First-principles data

| Crystal | Space group | System | Functional | Remark | Computed band gap [eV] | measured |
|---|---|---|---|---|---|---|
| GdCoGa2 | Cmmm, #65 | - | optPBE-vdW | - | 0.00 | - |
| IrCoRhAl4 | Amm2, #38 | -1% biaxial strain parallel to (001) | BEEF-vdW | - | 0.00 | - |
| rhombohedral sulfur | R-3, #148 | - | DSH | - | 4.25 | S (Fddd): band gap 2.5 eV |
| ordered Cs0.5Rb0.5H | P4/mmm, #123 | +1.2% biaxial strain parallel to (110) | HSE06@PBE | - | 3.46 | - |
| μ-Mo6Co7 | - | +1.6% [0001] uniaxial strain | r2SCAN meta-GGA | - | 0.00 | - |
| ordered AuAl0.5In0.5O2 | R-3m, #166 | keeping the Au2AlGaO4 lattice | HSE06 hybrid DFT | - | 1.03 | - |
| Sc2LiCu2 | I4/mmm, #139 | - | vdW-DF-cx | - | 0.00 | - |
| Ta2MnS2Se4 | P3m1 | no spin | rev-vdW-DF2 | - | 0.00 | - |
| PtIrNi2Al4 | Pmm2 | - | DFT-LDA | - | 0.00 | - |
| Nb3Mn5Co3Ga | P3m1, #156 | - | r2SCAN meta-GGA | - | 0.00 | - |
| NpMn2Si2 | P4/mmm, #123 | - | HSE06 hybrid DFT | - | 0.00 | - |
| AuBiO2 | P63/mmc | - | DFT-LDA | - | 0.27 | - |
| WSbBi | I4/mmm, #139 | +1.6% [001] uniaxial strain | SG4 | - | 0.00 | - |
| SnGeSe2 | Pmn21 | - | HSE06 hybrid DFT | - | 0.95 | - |
| half-Heusler NiMnSb | - | - | DFT (PBEsol) | - | 0.00 | band gap 0 eV (C1_b half-Heusler, metallic, no gap) |
| SnReS4 | C2/m, #12 | keeping the SnReSe4 lattice | r2SCAN+rVV10 | - | 0.00 | - |
| Fe3CoSi4 | R3, #146 | (0001)-plane biaxial strain: +3.6%, cell clamped out of plane | HSE06 hybrid DFT | - | 0.00 | - |
| ordered Ta0.5Nb0.5S2 | P-3m1, #164 | -2% biaxial strain parallel to (0001) | DFT-LDA | - | 0.00 | - |
| C3H5NS2 | P-1 | at 4.5 GPa | r2SCAN+D3(BJ) | - | 2.64 | - |
| SnGe11Si2 | R3m, #160 | under 6 GPa | evGW0@r2SCAN | doubtful | 0.43 | - |
| HfZrTiTe6 | Cm, #8 | - | mBEEF | - | 0.00 | - |
| ordered Hg0.5Mg0.5Se | R3m, #160 | - | HSE06@PBE | - | 1.06 | - |
| BeZn2Se2Te | P3m1, #156 | +1.5% biaxial strain parallel to (10-10) | HSE06 hybrid DFT | - | 1.46 | - |
| Mg7MnO8 | P4/mmm, #123 | +0.5% [110] uniaxial strain | HSE06 hybrid DFT | - | 2.34 | - |